DFT results

FeCoSi in Pnma, #62 was studied in DFT-PBEsol, where its bulk elastic modulus equals 239 GPa.
Within DFT-r2SCAN, Y3Cu9Al2 in Immm, #71 is found to have a ρ_calc of 6.64 g/cm^3, a formation energy ΔEcp relative to the most competing phases of 42 meV per atom, a cohesive energy of 4.18 eV/atom and a DOS at the Fermi level of 0.47 per eV per atom.
LiBiGeTe3 in P3m1 was studied in r2SCAN+D4, where its ρ_calc equals 6.42 g/cm^3 and its formation energy ΔEcp relative to the most competing phases equals 46 meV per atom.
Within DFT-r2SCAN, TiW7 in Im-3m, #229 is found to have a ρ_calc of 17.51 g/cm^3, a formation energy ΔEcp relative to the most competing phases of 7 meV per atom, a cohesive energy of 7.62 eV/atom and a DOS at the Fermi level of 0.31 per eV per atom.
ordered NiSn0.5Si0.5 in Pbcm, #57 was studied in DFT-r2SCAN, where its ρ_calc equals 7.64 g/cm^3, its formation energy ΔEcp relative to the most competing phases equals 90 meV per atom, its cohesive energy equals 4.61 eV/atom and its DOS at the Fermi level equals 0.40 per eV per atom.
Ti3GaC2 in P63/mmc, #194 was studied in DFT-r2SCAN, where its cell volume per atom equals 12.5 Å³ per atom.
Within r2SCAN+rVV10, the SiI2Br (210) surface in Pnma, #62 is found to have a valence band maximum below the vacuum level of 6.54 eV.
Within DFT-r2SCAN, NiFeO(PO4) in Pnma is found to have a magnetic moment per atom of 0.00 μB/atom.